DFT results

## h-boron nitride, magnesium–magnesium defect pair (MgB–MgB), at the measured lattice, charge -1, spin 1/2, about C1 symmetry, nucleus: B with 3 N at 1.38 to 1.46 Å, 1.38 Å from the atom with the most spin
r²SCAN on HSE06 geometries results
remark: this charge is never the stable one
¹¹B quadrupolar coupling constant CQ: 3.65 MHz
net spin within the atom's Voronoi cell: -0.010 electrons